* SrPt2Cd4 in P42/mnm, (211) surface: r²SCAN+rVV10 surface formation energy 1.06 J m-2
* Zr₆CI₁₂ (101̄1) in R3̄, no. 148: r2SCAN surface formation energy 0.05 J m-2
* AgAl₃P₂Te₂ in P4̄m2, no. 115: G0W0 with spin-orbit coupling computed Eg 1.60 eV
* V4O9 in Pnma: r²SCAN+U bulk modulus B 116 GPa
* Ni2PdS4 in Imma: r²SCAN+rVV10 net spin moment 0.01 μ_B/atom
* RbSbF6 in R-3: r²SCAN+rVV10 atomic volume 15.3 Å3/atom
* Mg₂VO₃ in P3̄m1, no. 164: Boltzmann equation in the hybrid HSE06 ratio of coherences' conductivity κC to total lattice thermal conductivity at 300 K (Boltzmann equation, HSE06) 0.82 %, HSE06 mean relative line width of the phonon modes at 300 K from the Peierls-Boltzmann equation 0.64 %
* ErFe₄Al₈ in I4/mmm, no. 139: r2SCAN (remark: 4f moments left out) largest atomic magnetic moment 1.98 μB, volume magnetization μ0M 0.43 T, absolute spin polarisation at the Fermi level 45 %, E(lowest non-FM order) − E(FM) 4 meV per magnetic atom
* distorted infinite-layer CaFeO₂, gap: own, wavelength: 589, thickness: 500: r²SCAN+U computed blueshift of the optical absorption onset from the electronic band gap 0.12 eV, computed Kane parameter Ep for the transition across the lowest direct bandgap 1.23 eV, real part of the complex refractive index at 589 nm 2.28, birefringence (λ = 589 nm) 0.211
* wurtzite-derived orthorhombic ZnSnN₂ in Pna2₁, no. 33: phonons at Γ and the response to a field (r²SCAN) static permittivity entered in the AMSET transport calculation 12.6, effective polar optical phonon energy ħω_po 73 meV
* Hg2ZnO3 in Cmc21: r2SCAN net spin moment 0.00 μ_B/atom
* Hf3C2O in Immm, (011) surface: r2SCAN surface formation energy 1.93 J m-2